Simulation summary

Task: estimate the r²SCAN result for orthorhombic HfNb₂ [No. 65] (in the unit cell of TaNb₂).
Answer: electronic density of states near the Fermi level (within about 0.2 eV) 1.292 states/eV per atom

Q: What does r²SCAN give for tetragonal Nb₂Pt [No. 140] (ε_biax = -0.8% in the (001) plane)?
A: The ε_zz (z normal to the (001) plane) is 0.493 %.

Task: estimate the PET-MAD-S 1.6 (machine-learned potential) result for Li2RaPbSe4 [I-42m].
Answer: Hill shear modulus 13.71 GPa, polycrystalline Young's modulus (Hill) 35.42 GPa, c11 50.68 GPa, c12 22.05 GPa, c13 19.25 GPa and c33 36.52 GPa

Task: estimate the HSE result for rhombohedral MgCd₄SeTe₄ [No. 160].
Answer: calculated smallest valence-to-conduction band gap at the same k-point 1.356 eV

Q: What does DFT-LDA give for rhombohedral ScAgSeTe [No. 166] (at 1.5 GPa)?
A: The atomic volume is 22.9 A^3/atom.

Experiment gives CuInS2 (I-42d) a band gap of 1.53 eV (bulk).
Task: estimate the GW (G0W0@HSE06) result for CuAu-ordered CuInS2 [P-4m2].
Answer: calculated electronic band gap 0.94 eV

Q: What does r²SCAN give for tetragonal TaSe₄ [No. 124]?
A: The minimum optical phonon frequency ω_min at the Γ point (imaginary modes negative) is 96.75 cm^-1.

Q: What does r²SCAN give for tetragonal Lu₂AsPO₈ [No. 119]?
A: The ΔH_f is -2.96 eV/atom.

Task: estimate the r²SCAN+rVV10 result for Zr2PtS3Se3 [P3m1].
Answer: calculated smallest valence-to-conduction band gap at the same k-point 1.172 eV

Q: What does DFT-LDA give for ZrCoNiSi2 [I-4m2] (+2% uniaxial strain along [001], other dimensions held)?
A: The magnetic moment is 0.14 Bohr magnetons per atom.

Task: estimate the SCAN result for tetragonal Ta₃AuZn₂ [No. 123] (remark: doubtful: it includes the strain energy of another functional's geometry).
Answer: ΔH_f -0.10 eV/atom

Task: estimate the HSE12 result for triclinic V₅Pt [No. 2].
Answer: atomic volume 13.2 A^3/atom

Q: What does PBEsol+SOC give for tetragonal MnCr₇ [No. 139] (remark: doubtful: the run may have ended in a false, metastable or unconverged electronic or spin state)?
A: The magnetic moment is 0.00 Bohr magnetons per atom.

Task: estimate the GGA-PBEsol result for monoclinic Sc₂Se₃ [No. 12].
Answer: harmonic mean of the directional hole effective masses 0.291 mₑ, Hill shear modulus 35.64 GPa, polycrystalline Young's modulus (Hill) 87.18 GPa, total energy with respect to the R3̄ structure -22.07 meV per atom and polycrystalline Poisson's ratio ν (Hill average) 0.223

Task: estimate the r²SCAN result for rhombohedral Si₂GeSn [No. 160].
Answer: atomic volume 24.1 A^3/atom

Task: estimate the r²SCAN result for trigonal Cd₂Mn₂SeTe₃ [No. 156] (remark: not the ground state).
Answer: atomic volume 31.9 A^3/atom

Q: What does DFT-LDA give for rhombohedral YZrAs₂ [No. 166]?
A: The electronic density of states near the Fermi level (within about 0.2 eV) is 0.418 states/eV per atom and the avg. Fermi velocity v_F is 5.869 10⁵ m/s.

Q: What does SevenNet-l3i5+D3(BJ) (machine-learned potential) give for monoclinic BaGeAs₂O₈ [No. 12]?
A: The atomic volume is 14.2 A^3/atom.

Q: What does r²SCAN+rVV10 give for trigonal Sn₃GeS₆Se₂ [No. 156]?
A: The minimum optical phonon frequency ω_min at the Γ point (imaginary modes negative) is 16.98 cm^-1.

When unstrained BeTe (F-43m) is measured, the smallest direct gap is 4.1 eV (298 K).
Task: estimate the HSE result for BeTe [F-43m] (+2.4% biaxial strain in the (110) plane, other dimensions held).
Answer: calculated smallest valence-to-conduction band gap at the same k-point 4.090 eV

Task: estimate the MACE-MPA-0 (machine-learned potential) result for KBaSc2O6 [P4/mmm].
Answer: bulk modulus K 104 GPa

Q: What does MACE-MPA-0+D3(BJ) (machine-learned potential) give for orthorhombic Rb₂NaAgTiTe₄ [No. 21]?
A: The bulk modulus K is 17 GPa.

Q: What does GGA-PBEsol give for tetragonal ZrTi₃Ge₂ [No. 107]?
A: The room-temperature resistivity is 39.7 micro-ohm cm.

Task: estimate the r²SCAN result for orthorhombic KBa₂BiO₅ [No. 71] (-3% biaxial (010) strain at constant perpendicular cell length).
Answer: mean nearest-neighbor separation 2.292 Å, min. K–1NN distance 3.140 Å and first-shell K bond distance (max.) 3.240 Å

Q: What does r²SCAN give for orthorhombic BaGa₂Se₄ [No. 66]?
A: The ε_s is 9.2.

Q: What does r²SCAN give for rhombohedral Cd₂YPO₆ [No. 148]?
A: The ΔH_f is -2.19 eV/atom.

Task: estimate the TASK result for orthorhombic SrCu₂SiTe₄ [No. 23] (remark: doubtful: the gap is so narrow that the bands may be inverted).
Answer: harmonic mean of the directional hole effective masses 0.343 mₑ

Q: What does HSE give for tetragonal AgAl₃As₂Te₂ [No. 115] (ε_biax = -0.8% in the (100) plane)?
A: The calculated smallest valence-to-conduction band gap at the same k-point is 1.592 eV.

Q: What does r²SCAN give for HfRhCuSi2 [I-4m2]?
A: The crystallographic density D_x is 9.185 g/cc, the mean nearest-neighbor separation is 2.436 Å, the unit-cell edge length a is 3.743 Å, the c-axis length is 10.35 Å and the Hf-site bond length averaged over the 16 nearest neighbours is 3.038 Å.

Task: estimate the TASK result for trigonal InAl₂P₂As [No. 156] (ε_biax = +1.5% in the (101̄0) plane).
Answer: calculated electronic band gap 1.50 eV

Q: What does GGA-PBEsol give for HfTa2C3 [Immm]?
A: The Debye temperature from elastic constants is 586.0 K.

Task: estimate the BEEF-vdW result for monoclinic Sr₂MgAl₃ [No. 8] (remark: doubtful: it includes the strain energy of another functional's geometry).
Answer: ΔH_f -0.19 eV/atom